At the HSE06 level, a neutral vanadium monovacancy (v_V) in VTaO₄ (space group I4̄m2, No. 119) (30-atom supercell) shows a density of states within about 0.4 eV of the Fermi level of 0.054 states/eV per atom, a spin polarisation near the Fermi level of 99.97 %, a net spin moment of the cell of 5 μB and a largest spin moment on one atom of 1.076 μB.
At the vdW-DF-cx level, Zn substituting for Pd in YPt5Pd2 (space group Pbam) (1 in 8) shows a density of states within about 0.4 eV of the Fermi level of 0.938 states/eV per atom.
At the vdW-DF3-opt1 level, LaAg₂CdIn (space group P4/mmm, No. 123) shows a density of states within about 0.4 eV of the Fermi level of 0.692 states/eV per atom.
According to r2SCAN, Gd at a substitutional site (Gd_V) in vanadium (V) (space group Im3̄m, No. 229) (1 out of 32) (remark: doubtful: the cells may be in different spin or electronic states, so their differences needn't come from the stated change) has a density of states within about 0.4 eV of the Fermi level of 1.243 states/eV per atom.
According to PBEsol, Rh substituting for Zr in rock-salt ZrC (space group Fm-3m) (1 in 16) has a density of states within about 0.4 eV of the Fermi level of 0.266 states/eV per atom.
According to r2SCAN+rVV10, Sn substituting for Si in CaLaGaSi (space group Amm2) (1 in 7) has a density of states within about 0.4 eV of the Fermi level of 0.461 states/eV per atom.
At the r2SCAN+SOC level, a Ga atom occupying a Sn lattice site (GaSn) in Ag₃SnSe₃ (space group R3̄, No. 148) (1 out of 4) (remark: doubtful: the cells may differ in a second way, such as a distortion that only some of them made, so their differences needn't come from the stated change) shows a density of states within about 0.4 eV of the Fermi level of 0.222 states/eV per atom.
According to r2SCAN+rVV10, ZrMn₄In (space group F4̄3m, No. 216) has a density of states within about 0.4 eV of the Fermi level of 0.581 states/eV per atom, a spin polarisation near the Fermi level of -1.50 % and a largest spin moment on one atom of 3.678 μB.
At the HSE06 level, the neutral Cu self-interstitial (Cuᵢ) in Ca₂CuZn₄Ge₃ (space group P4̄m2, No. 115) (30-atom supercell) shows a density of states within about 0.4 eV of the Fermi level of 0.197 states/eV per atom.
According to HSE06, a Ge atom occupying a Ga lattice site (GeGa) in GaSiTe₄ (space group I4̄, No. 82) (1 out of 8) (remark: doubtful: the cells may differ in a second way, such as a distortion that only some of them made, so their differences needn't come from the stated change) has a density of states within about 0.4 eV of the Fermi level of 0.506 states/eV per atom.
At the rMS-RPBEl level, Pd substituting for Au in Ba2AuAg3Sn4 (space group P-4m2) (1 in 4) shows a density of states within about 0.4 eV of the Fermi level of 0.476 states/eV per atom.
At the HSE12s level, Mo substituting for Zr in Sr2ZrAlO6 (space group Fm-3m) (1 in 4) (remark: doubtful) shows a density of states within about 0.4 eV of the Fermi level of 0.223 states/eV per atom.
At the PBEsol level, PrCu2Ge2 (space group I4/mmm) shows a density of states within about 0.4 eV of the Fermi level of 1.510 states/eV per atom, a spin polarisation near the Fermi level of 81.00 % and a largest spin moment on one atom of 1.992 μB. In the lab, it shows an ordered moment of 2.53 μB (for Pr).
According to rSCAN, IrSn₂ (space group Fm3̄m, No. 225) has a density of states within about 0.4 eV of the Fermi level of 0.403 states/eV per atom.
According to rev-vdW-DF2, a neutral Ge monovacancy (VGe) (site 1 of 4) in Ba₃Ir₄Ge₁₆ (space group Fmmm, No. 69) (46-atom supercell) has a density of states within about 0.4 eV of the Fermi level of 0.398 states/eV per atom.
According to HISS, a neutral O interstitial defect (Oᵢ) in gold (Au) (space group R3̄m, No. 166) (27-atom supercell) (remark: doubtful) has a density of states within about 0.4 eV of the Fermi level of 0.178 states/eV per atom.
At the MS1 level, a neutral Hf vacancy in HfZrAg (space group P4/nmm) (24-atom cell) shows a density of states within about 0.4 eV of the Fermi level of 0.877 states/eV per atom.
At the LDA level, Al substituting for Ga (5-fold site) in Ca2AgCu4Ga3 (space group C222) (1 in 9) shows a density of states within about 0.4 eV of the Fermi level of 0.438 states/eV per atom.
According to HSE06, the neutral Hf self-interstitial (Hfᵢ) in Y₂HfPt₃Si₄ (space group P4̄m2, No. 115) (30-atom supercell) has a density of states within about 0.4 eV of the Fermi level of 0.325 states/eV per atom.
According to SCAN+rVV10, a neutral Sb monovacancy (VSb) (9-fold site) in Zr₂GaSb₃ (space group P4̄m2, No. 115) (24-atom supercell) has a density of states within about 0.4 eV of the Fermi level of 0.452 states/eV per atom.
At the PBEsol level, Ba₃InGaSn₂ (space group Imm2, No. 44) shows a density of states within about 0.4 eV of the Fermi level of 0.472 states/eV per atom.
According to PBEsol, Al at a substitutional site (AlRu) in ruthenium (Ru) (1 out of 36) has a density of states within about 0.4 eV of the Fermi level of 0.826 states/eV per atom.
According to MS1, Fe₂Pd₆Au (space group Fmmm, No. 69) has a density of states within about 0.4 eV of the Fermi level of 0.666 states/eV per atom, a spin polarisation near the Fermi level of -44.97 % and a largest spin moment on one atom of 3.397 μB.
According to PBEsol, NiPtCu₁₂ (space group P1̄, No. 2) has a density of states within about 0.4 eV of the Fermi level of 0.432 states/eV per atom, a shear modulus (Hill average) of 61.23 GPa, a Young's modulus (Hill average) of 165.0 GPa, a highest zone-centre vibration of the computed cell of 262.2 cm⁻¹, an energy of mixing from NiCu6 and PtCu6 in the C2/m structure of -5.485 meV/atom and a Poisson's ratio (Hill average) of 0.348.